crystal, space group, system, theory, remark, result
Pb2InLiO6, #146, "neutral Pb vacancy defect (Vac_Pb) (site 2 of 2), relative to the pure elements, supercell of 30 atoms", DFT-HSE06, doubtful: it includes the strain energy of another functional's geometry, E_f 9.42 eV
(110)-oriented BiTaTi2 surface, #123, thickness t = 12.3 Å, DFT-PBEsol, -, N(E) within ~0.2 eV of E_F 0.873 states/eV per atom
HgCdMg2Se4, #8, -, N12, -, m_e* 0.12 mₑ
AlB2N2P, I-4m2, "(100) surface, 8.9 Å film", HISS, -, VBM depth below vacuum 5.21 eV